Calculated properties

crystal & symmetry & system & functional & remark & maximum atom-resolved spin moment [μ_B] \\
\hline
Pu2SOF2 & P-4m2, No. 115 & ordering with P-4m2 symmetry, 67% of pairs unlike & HSE12 & - & 4.530 \\
BaCr2O5 & Pmmn & +1.5% uniaxial strain along [001] & GGA-PBEsol & doubtful: the result may have an error that comes from the set-up or the analysis & 1.471 \\
Ba2RuFeO6 & I4/mmm, No. 139 & - & r²SCAN & - & 4.035 \\
Ca2MnI6 & P-31m, No. 162 & under 2 GPa pressure & HSE & - & 4.616 \\
Tl2NiCl5 & I4mm, No. 107 & - & HSE & - & 0.965 \\
HfVO4 & C2/m & +2.4% biaxial strain in the (001) plane & mBEEF & - & 1.083 \\
pyrochlore Y2Mo2O7 & - & +1.6% strain along the [001] axis, no transverse cell relaxation & HSE & - & 1.806 \\
SrNiSb2O6 & R3, No. 146 & - & r²SCAN & - & 1.658 \\